{"compound": "TaWCo₆", "space_group": "Pmm2, no. 25", "system": "biaxially strained by +2% in the (001) plane, cell otherwise fixed", "method": "DFT (PBEsol)", "density of states within about 0.2 eV of the Fermi level [states/eV per atom]": 0.954, "spin polarisation near the Fermi level [%]": -9.14, "largest spin moment on one atom [μB]": 0.713, "energy relative to the unstrained cell [meV/atom]": 17.42, "mean in-plane stress, positive in tension [GPa]": 11.69}
{"compound": "BaSrPt₂Pb₆", "space_group": "Amm2, no. 38", "system": "at the lattice parameters of BaSrPt₂Sn₆", "method": "HSEsol", "density of states within about 0.2 eV of the Fermi level [states/eV per atom]": 0.334}
{"compound": "Mg₂SeS", "space_group": "P4̄m2, no. 115", "system": "-1% [100] uniaxial strain", "method": "GLLB-SC", "remark": "doubtful", "hole mass (harmonic mean over directions) [m_e]": 0.756}
{"compound": "Pt₄Ni", "space_group": "I4/mmm, no. 139", "method": "DFT (r2SCAN)", "density of states within about 0.2 eV of the Fermi level [states/eV per atom]": 1.006, "largest spin moment on one atom [μB]": 1.075}